AgAu₇ in Fm3̄m, cubic was studied in PET-MAD, in a cluster expansion on structures that the potential relaxed and DFT didn't, where its cluster-expansion antisite content at 1000 K based on a machine-learning force field equals 87.5 % and its ordering energy from an MLIP-based cluster expansion equals 1 meV atom⁻¹.

ordered Mg₀.₇₅Zn₀.₂₅O in Pmn2₁, orthorhombic (pair: Mg Zn) was studied in PET-MAD, in a cluster expansion on structures that the potential relaxed and DFT didn't, where its cluster-expansion antisite content at 1000 K based on a machine-learning force field equals 75 % and its ordering energy from an MLIP-based cluster expansion equals 1 meV atom⁻¹.

In₂GaP₃ in I4̄m2, tetragonal (pair: Ga In) was studied in PET-MAD, in a cluster expansion on structures that the potential relaxed and DFT didn't, where its cluster-expansion antisite content at 1000 K based on a machine-learning force field equals 66.7 % and its ordering energy from an MLIP-based cluster expansion equals -3 meV atom⁻¹.